{"formula": "HfTe3Se", "sg": "Ama2", "xc": "LDA", "remark": "doubtful: it includes the strain energy of another functional's geometry", "ΔE_mix vs. P4/mcc HfTe₄ and P4/mcc HfSe₄ [meV per atom]": 3.650}